Calculated properties

Task: estimate the r2SCAN shifted to the HSE06 gap result for TlCaO2Cl in P21/m.
Answer: refractive index at long wavelengths 1.86, electronic permittivity 3.47, refractive index at 589 nm 1.92, birefringence at long wavelengths 0.199, birefringence at 589 nm 0.221 and Abbe number 19

Q: What does r2SCAN give for intermetallic HfTa3Nb in Cmcm?
A: The shear modulus is 46.5 GPa, the Young's modulus is 128 GPa, the Poisson ratio is 0.38, the density is 14.4 g/cm³, the hydrostatic bulk modulus is 171 GPa and the universal anisotropy index is 0.13.

Q: What does HSE06 give for Cs2RbVOF5 in I4mm?
A: The computed band gap is 4.2 eV.

Task: estimate the r2SCAN result for the praseodymium molybdenum oxide Pr6MoO12 in R-3.
Answer: electron density of states mass 13 m_e, effective density of conduction states at 300 K 1.2e+21 per cm³, distance to the next conduction band 0.03 eV, hole mass 3.7 m_e, hole density of states mass 11 m_e and effective density of valence states at 300 K 9.1e+20 per cm³

Q: What does r2SCAN+rVV10 give for intermetallic ZnIn2Bi in R3m?
A: The volume is 26 Å³ per atom.

Task: estimate the r2SCAN result for the potassium ruthenium oxide K3RuO5 in P3121.
Answer: magnetic moment 0.0 μB per atom

Task: estimate the r2SCAN+rVV10 result for the barium magnesium antimonide BaMg5Sb4 in P-3m1.
Answer: electron effective mass 0.33 electron masses

Task: estimate the r2SCAN result for Ni6InBi in P4/mmm.
Answer: reflectance (450 nm) 50 %, reflectance (550 nm) 61 %, reflectance (633 nm) 69 % and reflectance (650 nm) 70 %